Computed values

Calculations on the etch step (*O)Si(OH)3 + H2O(g) → *OH + Si(OH)4(g) (H2O breaking the last Si-O back bond; once the site has reacted with 2 H2O) on amorphous SiO2 with 4.1 OH per nm² (at the Si that starts bonded to O at 1.62, O at 1.63, O at 1.63 and O at 1.63 Å, whose 1.63 Å bond breaks, 1.45 nm² cell) with transition-state theory on HSE06-D3(BJ)//r²SCAN+rVV10 (remark: r2SCAN+rVV10 missed its lab check on barriers; a higher saddle may lie on the way; one patch of a glass that a learned potential made; one site of one small amorphous model; the surface is metastable, as it has a lower form) yield a log10 of the rate of crossing the barrier in s⁻¹ (from the gas at 1 Torr, per free site, 25 °C) of -15.7, a log10 of the rate of crossing the barrier in s⁻¹ (from the gas at 1 Torr, per free site, 250 °C) of -8.4, a log10 of the rate of crossing the barrier in s⁻¹ (from the gas at 1 Torr, per free site, 600 °C) of -4.4, a log10 of the rate constant of crossing the barrier in s⁻¹ (from the adsorbed state, 25 °C) of -15.1, a log10 of the rate constant of crossing the barrier in s⁻¹ (from the adsorbed state, 250 °C) of -3.6 and a log10 of the rate constant of crossing the barrier in s⁻¹ (from the adsorbed state, 600 °C) of 2.5.